Simulation summary

[r²SCAN] Ta2Si (Fm-3m), neutral Ta vacancy, 24-atom cell, Si-rich (remark: doubtful: it includes the strain energy of another functional's geometry): formation energy E_f = 1.1 eV